Computed values

We ran r2SCAN+rVV10 on a surface O atom (bonded to 2 Al, and to Al of the adsorbate; level with the adsorbate-free surface's top heavy atom; one of 2 alike) beside the adsorbed product of the step O-H* + O-AlMeCl* → (O)2AlCl* + CH4 (earlier: AlMe2Cl monomer binds at O-H and loses Me as CH4) on hydroxylated α-Al2O3(0001), with 15.3 bridging OH per nm² (coverage 0.73 per nm²) (remark: the product may have lower forms) and found that its shortest O–Al bond is 1.80 Å, its largest bond length d(O–Al) is 1.89 Å and its O–Al bond length to the adsorbate is 1.71 Å.